Simulation summary

We ran r2SCAN meta-GGA on LaIr2Ge7 in Cmmm and found that its lowest optical phonon frequency is 25 cm^-1, its maximum phonon frequency ω_max at the Gamma point (no NAC) is 286 cm^-1 and its vibrational frequency of lanthanum moving in phase with its own copies is 62 cm^-1. When TlBr3 in R-3m is calculated with r2SCAN+rVV10, the lowest optical phonon frequency is 22 cm^-1, the highest phonon frequency at Γ with the non-analytical term correction is 226 cm^-1 and the vibrational frequency of thallium moving in phase with its own copies is 31 cm^-1.